DFT results

When the splitting of surface-bound Al(N(CH$_{3}$)$_{3}$) into Al and N(CH$_{3}$)$_{3}$ adsorbates on a Ni$_{2}$Al$_{3}$(10$\bar{1}$1) slab terminated by a layer of aluminum is calculated with harmonic transition-state theory on r2SCAN+rVV10//rev-vdW-DF2 (remark: the same calculation in rev-vdW-DF2 missed its lab check on barriers), the log10 of the forward rate constant in s⁻¹ at 200 °C is 5.1, the log10 of the forward rate constant in s⁻¹ at 300 °C is 6.6, the log10 of the forward rate constant in s⁻¹ at 400 °C is 7.7 and the lg(k$_{rev}$/s⁻¹) at 300 °C, site-normalised, unit coverages is 6.8.
We ran PBEsol on HSE06 geometries on a niobium-for-zirconium substitution paired with the fluorine interstitial in m-O$_{2}$Zr (charge -1, spin 1/2, about C1 symmetry, nucleus: F with 3 Zr at 2.19 to 2.40 Å and 4 O at 2.29 to 2.45 Å, part of the defect, 3.31 Å from the atom with the most spin) (remark: in a test radical the isotropic part was over 25% off the all-electron value) and found that its ¹⁹F isotropic hfc constant is -0.69 MHz and its anisotropic ¹⁹F hyperfine constant b (A∥ = a + 2b) is 2.56 MHz.
When a freestanding Hf$_{0.5}$Zr$_{0.5}$O$_{2}$ membrane with (010) faces and 6 cation layers, derived from the polar oIII polymorph (Pca2_1) (polar c axis, layer-by-layer Hf/Zr ordering, 2 adsorbed H$_{2}$O per face per 27 Å² surface unit cell) is calculated with PBEsol on r2SCAN+rVV10 geometries (remark: the same calculation in r2SCAN+rVV10 missed its lab check), the specific surface energy (mean of both faces, relative to the crystal and free H2O at 0 K) is -0.19 J/m2.
When the aqueous cleavage of the Si-H bond of Si(OSiH3)2(SiH3)-H (a cluster model of silicon's native oxide) by HF2⁻ (3 further explicit waters, etchant at 1 mol/L, associative path) is calculated with LC-ωPBE-D3(BJ)/SMD//B3LYP-D4 (remark: this method missed its lab check), the Gibbs free energy of activation ΔG‡ at 25 °C for the greatest climb from the reactants or any previously reached minimum is 65.1 kJ/mol and the log10 of the Eyring rate constant per bond (s⁻¹) at 25 °C and 1 M etchant is 1.4.